DFT results

wurtzite cadmium(II) sulfide (space group P6_3mc), under uniaxial strain of +3% in the [11-20] direction, other dimensions fixed
functional: Stillinger-Weber (force field)
lowest optical phonon at the zone centre (negative if imaginary): 94.71 cm⁻¹

HfTi7Si8 (space group Pm), +0.5% uniaxial strain along [010]
functional: r²SCAN
volume: 15 Å³ per atom

ordered Si2.5Ge0.5C2 (space group R3m), under 7.5 GPa pressure
functional: PBEsol
change in volume: -4.260 %

CoBC (space group P-6m2)
functional: PBE
volume: 8 Å³ per atom

Sc3Ta3Bi2 (space group Amm2), under 2 GPa pressure
functional: PBE
volume: 21 Å³ per atom

Pb2SnZr3O9 (space group P4/mmm)
functional: PBE
remark: doubtful
electron effective mass: 0.27 electron masses

BeZn3Se4 (space group P3m1)
functional: PBEsol
lowest optical phonon at the zone centre (negative if imaginary): 40.93 cm⁻¹
mean electronic relative permittivity: 6.883
long-wavelength refractive index (mean over directions): 2.624

ordered Ge1.5Si1.5N4 (space group Imm2), under biaxial strain of -2.25% in the (001) plane
functional: PET-MAD-S 1.6 (machine-learned potential)
energy relative to the unstrained cell: 15.22 meV/atom
mean in-plane stress, positive in tension: -12.49 GPa

SrIn2Si2 (space group I4/mmm)
functional: PBE+D3(BJ)
remark: doubtful: it includes the strain energy of another functional's geometry
formation energy: -0.1 eV per atom

PbCaTi2O6 (space group R3m)
functional: PBEsol
volume: 12 Å³ per atom

HfTaMn4 (space group P6_3/mmc)
functional: PBE
magnetic moment: 0.0 μB per atom

Na2TaNbO6 (space group P4/mmm)
functional: HSE06@PBE
theoretical band gap: 3.6 eV